Simulation summary

At the DD-PBE0 on HSE06 geometries level, the Al_Si-O_i associate in 4H-silicon carbide (4H polytype, charge 0, spin 1/2, on the quasi-cubic site of Si, about Cs symmetry, nucleus: C with 4 Si at 1.86 to 1.90 Å, 2.84 Å from the atom with the most spin, mean of 2 alike) shows an isotropic ¹³C hyperfine coupling constant of 17.7 MHz, an axial component b of the carbon-13 hyperfine tensor (A∥ = a + 2b) of 4.07 MHz and a site spin magnetisation (Voronoi-cell integration) of 0.037 electrons.